Formula & Symmetry & System & Method & Remark & Result \\
\hline
tungstenite (tungsten disulfide) & P6$_3$/mmc & $\mathrm{H_{i}}$-$\mathrm{Mo_{W}}$ pair, 2H polytype, at the measured lattice, charge +1, Cs symmetry, local vibrational mode: the 2nd highest of 5 & DFT-r2SCAN & - & harmonic vibrational frequency 1584 cm⁻¹; harmonic vibrational frequency of the deuterated defect (H → D) 1123 cm⁻¹ \\
fluorinated wurtzite ZnO (0001) surface carrying 5.6 bridging F atoms per nm² & - & etch step *ZnF2 + HCl(g) → *ZnF2-Cl + H (on 1 F), where Cl is shared with Zn (HCl splitting its H-Cl bond), simulation box with 1.08 nm² in-plane area & r²SCAN+rVV10 & not checked against measurements; other bonds change too; the polar slab has an unscreened field; the product isn't quite the equation's & E$_{rxn}$ (product minus isolated reactants) -1.20 eV \\
pristine Mo(110) slab & - & band of the symmetric N-H stretch of NH2 bonded to Mo and N (one mode per cell) at the reacting site after the step N2H4 → NHNH2* + H* (N2H4 dissociates at a bond to H), computational cell 1.1 nm² in area & DFT-PBEsol & not checked against measurements; the product may have lower forms & infrared band strength per cell for out-of-plane polarisation 1.6 km/mol \\
a-HfO$_2$ & - & reaction Hf-O + H2S → Hf-SH + H-O of one molecule with one Hf-O bond, breaking one 2.12 Å bond, chosen for its low saddle-point energy, between an attacked Hf with 7 O ligands and a leaving O linking 3 Hf at 103° and 141° to the bond & PBE0-D3(BJ) on r²SCAN+rVV10 geometries & the same calculation in r2SCAN+rVV10 missed its lab check on reaction energies; a learned potential made the glass; other bonds change too; the search is unsure in glasses with a metal; the attacked bond doesn't fully break & reaction energy relative to the gas-phase molecule and the pristine glass (negative = exothermic) 0.34 eV \\
borophosphosilicate glass with three B and two P to 14 Si (modelled as Si28B6P4O75) & - & reaction B-O + H2S → B-SH + H-O of one molecule with one B-O bond, at one 1.37 Å bond picked for a low transition state, with the attacked B bonded to 3 O, and the leaving O to 1 B and 1 Si at an angle of 127° to the bond & r²SCAN+rVV10 & barely checked against measurements; the glass is a bond-switching model; probably about 0.2 eV too low, to judge by coupled cluster on molecules & E(TS) − E(free molecule) − E(empty glass) 1.04 eV; reaction barrier measured from the molecule's most stable state beside the bond 1.19 eV \\
Nb$_4$N$_3$ & I4/mmm & interstitial Mo diffusion & optB86b-vdW on r²SCAN geometries & not checked against measurements; a lower path may be missing & migration barrier in all three dimensions 2.78 eV; formation energy of the highest transition state for Mo migration, referenced to bulk Mo 9.72 eV \\
hydroxylated α-Al$_2$O$_3$(0001) (15.3 bridging OH nm⁻²) & - & reaction O-H* + SiI4 → O-SiI3* + HI (first ligand exchange), simulation box cross-sectional area: 1.37 nm2 & HSE06-D3(BJ)//r²SCAN+rVV10 & - & calculated thin-slab E$_g$ including surface states prior to reaction 5.65 eV; slab HOMO energy vs. vacuum before reaction -6.32 eV; slab LUMO energy relative to vacuum before the reaction step -0.67 eV; calculated HOMO–LUMO gap of the thin slab after reaction (including surface states, any gaseous by-product removed) 4.41 eV; vacuum-aligned highest occupied eigenvalue of the slab in the final state without any gas-phase product -6.94 eV; vacuum-referenced LUMO level of the slab after the step and desorption of any gaseous product -2.53 eV \\
substitutional Si on the Ga site near the interface of Si$_3$N$_4$ on the polar faces of GaN & - & 4.0 Å deep in GaN from interface 2, the N-polar (000$\bar{1}$) face of GaN in contact with Si$_3$N$_4$, 4-fold N coordinated & HISS & one site in one model; shallow levels aren't counted & stable charge state q for E$_F$ anywhere in the GaN band gap 1 e \\
aqueous cleavage of the Si-O bond of Si(C(CH3)3)(CH3)2-OSiH3 (a cluster model of a silylated oxide or low-k film) by HF & - & microsolvated by 3 additional H2O, c(etchant) = 1 mol/L, direct path without an adduct & LC-ωPBE-D3(BJ)/SMD//B3LYP-D4 & this method missed its lab check & Gibbs free energy of activation ΔG‡ at 25 °C for the greatest climb from the reactants or any previously reached minimum 124.2 kJ mol⁻¹; base-10 logarithm of the per-bond Eyring rate in s⁻¹ at 25 °C and an etchant concentration of 1 mol L⁻¹ -9.0 \\
initially bare Si(100), with buckled dimers (p(2×2)), after adding 10.2 Cl per nm² & - & one impact of a neutral 15 eV Ar atom, incident along the normal, on a line that passes 1.55 Å from Cl 0.7 Å below the top and 1.81 Å from Cl 1.9 Å below the top, slab at 0 K, at the moment of the greatest force on the projectile & DFT-r2SCAN & not checked against measurements; one trajectory, not a mean & relative potential energy (reference: substrate at rest, projectile far from the surface) 3.85 eV \\
hydroxylated (101) surface of α-cristobalite SiO$_2$, 4.9 OH nm⁻², all single silanols & - & reaction O-Mn(C5H5)* + H2O + H2O → O-Mn(OH)* + CpH + H2O (co-reactant's ligand exchange; following O-H* + MnCp2 → O-Mn(C5H5)* + CpH; the grafted Mn is bonded to one O and one OH of the surface), slab model with a 1.63 nm² lateral cell & transition-state theory on HSE06-D3(BJ)//r²SCAN+rVV10 & r2SCAN+rVV10 missed its lab check on barriers; a higher saddle may lie on the way; a second program differs on some of this step's energies; the products lie above the transition state; the reference surface isn't in its lowest form; the reference surface relaxed to a lower form & log₁₀ of the first-order rate constant for reaction from the adsorbed state, in s⁻¹, at 100 °C -3.7; log₁₀ of the first-order rate constant for reaction from the adsorbed state, in s⁻¹, at 200 °C -0.3; log₁₀ of the first-order rate constant for reaction from the adsorbed state, in s⁻¹, at 300 °C 2.0; log₁₀ of the first-order rate constant for reaction from the adsorbed state, in s⁻¹, at 400 °C 3.5 \\
reaction Rh(EtCp)(chd)* → Rh(chd)* + (EtCp)* on Rh(211) precovered with 7.9 NH per nm² & - & 1.78 nm² cell, chd: 1,3-cyclohexadiene & RPBE//rev-vdW-DF2 & only an estimate, as no saddle converged; it binds differently on the clean surface; the clean surface's value is doubtful & transition-state energy relative to that on the clean surface, both referenced to the gas phase 3.77 eV \\